Computed values

compound, symmetry, case, method, remark, result
Nd4O4Se3, Amm2, mobile electrons, r2SCAN + SOC, -, thermoelectric power (TEP) at 600 K with doping of 1e+18 per cubic centimetre -587 μV/K; thermoelectric power (TEP) at 600 K with doping of 1e+19 per cubic centimetre -390 μV/K; thermoelectric power (TEP) at 600 K with doping of 1e+20 per cubic centimetre -208 μV/K; thermoelectric power (TEP) at 600 K with doping of 1e+21 per cubic centimetre -68 μV/K
GaAlSe3 (gallium aluminum selenide), Cc, mobile electrons, r2SCAN + SOC, -, thermoelectric power (TEP) at 600 K with doping of 1e+18 per cubic centimetre -539 μV/K; thermoelectric power (TEP) at 600 K with doping of 1e+19 per cubic centimetre -343 μV/K; thermoelectric power (TEP) at 600 K with doping of 1e+20 per cubic centimetre -165 μV/K; thermoelectric power (TEP) at 600 K with doping of 1e+21 per cubic centimetre -51 μV/K
1T-TiSe2, P-3m1, holes, r2SCAN + SOC, "The undoped crystal's own electrons and holes change the coefficient by 10 μV/K or more up to 10²⁰ per cm³ at 300 K, up to 10²¹ at 600 K and up to 10²¹ at 900 K, and the second set's often at heavier doping and lower temperature too. Those values, of which some even have their sign reversed, hang on the overlap, and on giving electrons and holes the same relaxation time. r2SCAN can close a real gap. HSE06 gives these bands no gap", thermoelectric power (TEP) at 600 K with doping of 1e+18 per cubic centimetre -19 μV/K; thermoelectric power (TEP) at 600 K with doping of 1e+19 per cubic centimetre -18 μV/K; thermoelectric power (TEP) at 600 K with doping of 1e+20 per cubic centimetre -13 μV/K; thermoelectric power (TEP) at 600 K with doping of 1e+21 per cubic centimetre 34 μV/K
ordered CuIn0.5Al0.5Se0.5S1.5, P1, mobile electrons, HSE06 + SOC, -, thermoelectric power (TEP) at 600 K with doping of 1e+18 per cubic centimetre -380 μV/K; thermoelectric power (TEP) at 600 K with doping of 1e+19 per cubic centimetre -193 μV/K; thermoelectric power (TEP) at 600 K with doping of 1e+20 per cubic centimetre -63 μV/K
Ru2NbAl, Fm-3m, electrons, HSE06 + SOC, -, thermoelectric power (TEP) at 600 K with doping of 1e+18 per cubic centimetre -79 μV/K; thermoelectric power (TEP) at 600 K with doping of 1e+19 per cubic centimetre -210 μV/K; thermoelectric power (TEP) at 600 K with doping of 1e+20 per cubic centimetre -121 μV/K
Al2MgTe2Se2, C2, holes, HSE06 + SOC, -, thermoelectric power (TEP) at 600 K with doping of 1e+18 per cubic centimetre 678 μV/K; thermoelectric power (TEP) at 600 K with doping of 1e+19 per cubic centimetre 480 μV/K; thermoelectric power (TEP) at 600 K with doping of 1e+20 per cubic centimetre 291 μV/K; thermoelectric power (TEP) at 600 K with doping of 1e+21 per cubic centimetre 116 μV/K
InCl3 (indium chloride), C2/m, mobile electrons, r2SCAN + SOC, -, thermoelectric power (TEP) at 600 K with doping of 1e+18 per cubic centimetre -517 μV/K; thermoelectric power (TEP) at 600 K with doping of 1e+19 per cubic centimetre -322 μV/K; thermoelectric power (TEP) at 600 K with doping of 1e+20 per cubic centimetre -153 μV/K; thermoelectric power (TEP) at 600 K with doping of 1e+21 per cubic centimetre -81 μV/K
CuSrTeF, P4/nmm, holes, HSE06 + SOC, -, thermoelectric power (TEP) at 600 K with doping of 1e+18 per cubic centimetre 570 μV/K; thermoelectric power (TEP) at 600 K with doping of 1e+19 per cubic centimetre 373 μV/K; thermoelectric power (TEP) at 600 K with doping of 1e+20 per cubic centimetre 187 μV/K; thermoelectric power (TEP) at 600 K with doping of 1e+21 per cubic centimetre 78 μV/K
BaMg2Bi2 intermetallic, P-3m1, mobile electrons, HSE06 + SOC, -, thermoelectric power (TEP) at 600 K with doping of 1e+18 per cubic centimetre -560 μV/K; thermoelectric power (TEP) at 600 K with doping of 1e+19 per cubic centimetre -396 μV/K; thermoelectric power (TEP) at 600 K with doping of 1e+20 per cubic centimetre -214 μV/K; thermoelectric power (TEP) at 600 K with doping of 1e+21 per cubic centimetre -73 μV/K
AlAgGeSe4, I-4, mobile electrons, r2SCAN + SOC, -, thermoelectric power (TEP) at 600 K with doping of 1e+18 per cubic centimetre -561 μV/K; thermoelectric power (TEP) at 600 K with doping of 1e+19 per cubic centimetre -365 μV/K; thermoelectric power (TEP) at 600 K with doping of 1e+20 per cubic centimetre -189 μV/K; thermoelectric power (TEP) at 600 K with doping of 1e+21 per cubic centimetre -87 μV/K
Mg2Te3O8, C2/c, mobile electrons, HSE06 + SOC, -, thermoelectric power (TEP) at 600 K with doping of 1e+18 per cubic centimetre -743 μV/K; thermoelectric power (TEP) at 600 K with doping of 1e+19 per cubic centimetre -545 μV/K; thermoelectric power (TEP) at 600 K with doping of 1e+20 per cubic centimetre -348 μV/K; thermoelectric power (TEP) at 600 K with doping of 1e+21 per cubic centimetre -152 μV/K
Bi2CaB4O10, P-1, holes, r2SCAN + SOC, -, thermoelectric power (TEP) at 600 K with doping of 1e+18 per cubic centimetre 736 μV/K; thermoelectric power (TEP) at 600 K with doping of 1e+19 per cubic centimetre 538 μV/K; thermoelectric power (TEP) at 600 K with doping of 1e+20 per cubic centimetre 338 μV/K; thermoelectric power (TEP) at 600 K with doping of 1e+21 per cubic centimetre 130 μV/K
Sr6CaSnB6O18, R-3, holes, HSE06 + SOC, "The holes are so heavy that they may hop rather than move in bands, which the calculation assumes", thermoelectric power (TEP) at 600 K with doping of 1e+18 per cubic centimetre 841 μV/K; thermoelectric power (TEP) at 600 K with doping of 1e+19 per cubic centimetre 642 μV/K; thermoelectric power (TEP) at 600 K with doping of 1e+20 per cubic centimetre 444 μV/K; thermoelectric power (TEP) at 600 K with doping of 1e+21 per cubic centimetre 246 μV/K
Ca4AsPO, I4mm, holes, r2SCAN + SOC, -, thermoelectric power (TEP) at 600 K with doping of 1e+18 per cubic centimetre 626 μV/K; thermoelectric power (TEP) at 600 K with doping of 1e+19 per cubic centimetre 429 μV/K; thermoelectric power (TEP) at 600 K with doping of 1e+20 per cubic centimetre 242 μV/K; thermoelectric power (TEP) at 600 K with doping of 1e+21 per cubic centimetre 102 μV/K
BaAlNbO5 (barium aluminum niobium oxide), C2/c, holes, r2SCAN + SOC, -, thermoelectric power (TEP) at 600 K with doping of 1e+18 per cubic centimetre 786 μV/K; thermoelectric power (TEP) at 600 K with doping of 1e+19 per cubic centimetre 588 μV/K; thermoelectric power (TEP) at 600 K with doping of 1e+20 per cubic centimetre 390 μV/K; thermoelectric power (TEP) at 600 K with doping of 1e+21 per cubic centimetre 196 μV/K
Mg2B24C, P-4n2, electrons, HSE06 + SOC, -, thermoelectric power (TEP) at 600 K with doping of 1e+18 per cubic centimetre -553 μV/K; thermoelectric power (TEP) at 600 K with doping of 1e+19 per cubic centimetre -357 μV/K; thermoelectric power (TEP) at 600 K with doping of 1e+20 per cubic centimetre -179 μV/K; thermoelectric power (TEP) at 600 K with doping of 1e+21 per cubic centimetre -71 μV/K